Simulation summary

When the gas-phase dissociative ionization e⁻ + Zr(NMe2)3(O2CH) → Zr(NMe2)2(O2CH)⁺ + NMe2 + 2 e⁻ is calculated with ωB97M-V//ωB97X-D3(BJ) (remark: not checked against measurements), the thermochemical threshold at 0 K is 8.97 eV. We ran optB88-vdW//rev-vdW-DF2 on the reaction Al(CH3)2Cl* → Al(CH3)2* + Cl* on Al/Ni-terminated NiAl(110) precovered with 7.5 CH3 per nm² (0.94 nm² cell) (remark: the same calculation in rev-vdW-DF2 missed its lab check on clean surfaces' barriers; the layer has a lower arrangement that the search missed; the barrier may be far too high, as the path may not begin at the reactant's lowest pose; the layer rearranges into a higher form than its reference, and a lower one may exist; any barrier to entering the layer is left out) and found that its TS energy vs. gas-phase reactant is 0.18 eV. We ran harmonic transition-state theory on r²SCAN+rVV10//rev-vdW-DF2 on SiH3CH3* → CH3* + SiH3* over CoSi(100) terminated by Co and Si, CO precoverage 3.4 nm⁻² (1.17 nm² cell) (remark: the same calculation in rev-vdW-DF2 missed its lab check on clean surfaces' barriers; the slab's lower magnetic state isn't used) and found that its log10(k1/s⁻¹), forward step, T = 200 °C is 0.3, its log10(k1/s⁻¹), forward step, T = 300 °C is 2.5, its log10(k1/s⁻¹), forward step, T = 400 °C is 4.0, its log10 kb (s⁻¹ per site, unit coverages) at 300 °C is 0.8 and its log₁₀ of the reaction probability per gas-surface collision at 300 °C, without blocking by the layer is -0.2. We ran r²SCAN+rVV10 on palladium replacing gallium in GaAlSb2 (gallium aluminum antimonide) (P-4m2, tetragonal) (an ordered alloy) and found that its Pd–Sb nearest-neighbour bond length for charge 0 is 2.58 Å, its magnitude of the Pd displacement from its lattice site for defect charge 0 is 0.09 Å, its Pd–Sb nearest-neighbour bond length for charge -2 is 2.58 Å and its magnitude of the Pd displacement from its lattice site for defect charge -2 is 0.03 Å. When an In atom (with a share of the trapped electrons; neighbours O at 2.18, 2.22, 2.31, 2.40 and 2.51 Å; nearest metal Ga at 2.86 Å; 1.98 Å from the defect) at an O vacancy with one H 2.1 Å away (charge -1; as H on metal; the missing O was bonded to 2 In and 1 Ga; the metals nearest to the vacant site are Ga at 1.6 Å, In at 2.0 Å, In at 2.2 Å, In at 3.7 Å and Ga at 3.7 Å) in amorphous In-Ga oxide (In:Ga = 1:1) is calculated with r²SCAN (remark: not checked against measurements; a learned potential made the glass; it may ionize in a larger cell; metals trap two of the electrons, and in HSE06 such forms are almost never as stable as charge +1; without the cell's charged background, about 0.2 eV higher per unit of positive charge; with the core hole its sign may differ), the initial-state contribution to the In 1s binding energy shift from the average over In atoms in the defect-free film is 0.38 eV and the initial-state In 1s core-level shift (CLS) from the same atom's binding energy in the pristine structure is 0.22 eV. When a Zn atom (bonded to 3 O and 1 H; to 4 O without the defect; 1.84 Å from the defect) at an O vacancy holding two H (charge 0; as two H on metals; the missing O was bonded to 1 In, 1 Ga and 2 Zn; nearest metals Ga at 1.8 Å, Zn at 2.1 Å, In at 2.4 Å, Zn at 2.6 Å and Ga at 3.3 Å) in amorphous indium gallium zinc oxide with an atomic ratio of In:Ga:Zn = 1:1:4 is calculated with LAK on r²SCAN geometries (remark: such values missed their lab check; a learned potential made the glass), the ⁶⁷Zn quadrupolar coupling constant C_Q is -28.2 MHz. We ran TASK on r²SCAN geometries on In2O3 (cubic, Ia-3) with a substitutional Nb content of 4.8×10²⁰/cm³ (1.56% of In lattice sites) (periodic array of neutral dopants, site beside 6 O, at the undoped r2SCAN lattice, site symmetry 2, no spin-orbit coupling) (remark: the same calculation in HSE06 missed its lab check) and found that its calculated host band gap change from the same number of free electrons alone (jellium countercharge, no dopant atoms) is -0.051 eV, its absorption-edge blueshift for the pristine host with as many added electrons and a uniform compensating background is 1.086 eV, its optical mass of the pristine host at the same free-electron density with compensating jellium is 0.395 m₀ and its Drude plasma frequency of the pristine host with the same electron concentration and a uniform compensating background is 1.83 eV. We ran RPBE//rev-vdW-DF2 on the reaction Cu(C2H5)* → Cu* + C2H5* on Al/Cu-terminated θ-CuAl2(101) (remark: this method puts whole depositions too far uphill) and found that its surface reaction energy ΔE, each adsorbate in its own cell is -0.36 eV. When Mn-doped InAs (F-43m, 5.6×10²⁰ cm⁻³, 3.12% of In sites substituted) (periodic array of neutral dopants, at the undoped r2SCAN+rVV10 lattice, no spin-orbit coupling) is calculated with r²SCAN (remark: not checked against measurements), the scattering potential of the dopant for valence band holes (product of cell volume and r.m.s. matrix element, wave vector change 0.52 Å⁻¹, 0.24 eV from the band edge) is 94 eV Å³. We ran DD-RSH-CAM on antimony replacing germanium in cristobalite-like germanium diselenide (I-42d, tetragonal) (remark: a charge may not be stable; this method missed its lab check on levels) and found that its emission bandwidth at 300 K for hole capture by a center of charge 0 is 0.47 eV. We ran RPBE//r²SCAN+rVV10 on the etch step *Al + *OH + HF(g) → *Al-F + H2O(g) (HF turning OH into H2O) on hydroxyl-covered α-phase Al2O3(1-102), terminal OH 4.1 nm⁻², bridging OH 4.1 nm⁻² (1.22 nm² cell) (remark: not checked against measurements; a better way to the gas may need less; no saddle was found) and found that its overall activation energy (maximum energy rise from any state to any later state, desorption included) is 1.04 eV. We ran r²SCAN ΔSCF on a Ga atom (neighbours O at 1.81, 1.85, 1.90 and 2.02 Å; nearest metal Ga at 3.15 Å; 1.64 Å from the defect) at an O vacancy (charge +2; the missing O was bonded to 3 Ga; nearest metals Ga at 1.6 Å, Ga at 2.3 Å, Ga at 3.0 Å, Ga at 3.2 Å and Ga at 3.3 Å) in amorphous indium gallium zinc oxide with an atomic ratio of In:Ga:Zn = 1:4:1 (remark: not checked against measurements; a learned potential made the glass; includes a lasting rearrangement of the glass; without the cell's charged background, about 0.2 eV higher per unit of positive charge) and found that its Ga 2p BE shift vs. mean Ga BE of the defect-free film is 0.35 eV. When solid Mo(C9H14N2)(CO)5 (C9H14N2 has SMILES C=CCN1[C-]=[N+](CC=C)CC1) (molecular crystal, space group P21/c, 4 formula units per primitive cell, hypothetical packing copied from the W analogue) is calculated with rev-vdW-DF2, the average Mo-C bond distance is 2.077 Å, the min. intermol. O-H dist. is 2.47 Å, the min. intermol. C-H dist. is 2.81 Å and the min. intermol. O-C dist. is 3.13 Å. We ran r²SCAN on a Zn atom (bonded to 5 O at 1.94 to 2.20 Å) in amorphous In-Ga-Zn oxide (In:Ga:Zn = 4:1:1) (defect-free, quenched sample 5) (remark: such values missed their lab check; a learned potential made the glass) and found that its ⁶⁷Zn quadrupolar coupling constant C_Q is 18.0 MHz and its electric-field-gradient (EFG) asymmetry η is 0.74. When a surface Si atom (bonded to 4 Ni and Si, and to N of the adsorbate; 0.2 Å above the adsorbate-free surface's top heavy atom; one of 2 alike) beside intact adsorbed Zr(NEtMe)4 on clean NiSi(010) (Pnma setting, b the shortest axis) (coverage 0.44 per nm²) is calculated with r²SCAN+rVV10 (remark: the thin slab distorts; the surface is metastable, as it has a lower form; partly dissociated, with a bond stretched by over 18%), the min. Si-Ni bond distance is 2.28 Å, the length of the longest silicon–nickel bond is 2.42 Å, the length of the Si–Si bond is 2.51 Å and the Si(surface)-N(adsorbate) bond distance is 1.87 Å. When the reaction SiO* → O* + Si* on Si-terminated Mo3Si(110) precovered with 11.8 O per nm² (1.35 nm² cell) is calculated with r²SCAN+rVV10//rev-vdW-DF2 (remark: the same calculation in rev-vdW-DF2 missed its lab check on clean surfaces' barriers; the layer has a lower arrangement that the search missed; the barrier may be too high, as the path starts above the reactants' lowest state; the saddle has no imaginary mode on a rigid slab; the surface itself rearranges; the layer rearranges into a higher form than its reference, and a lower one may exist), the difference in gas-referenced transition-state energy between the covered and clean surfaces (covered − clean) is 0.82 eV.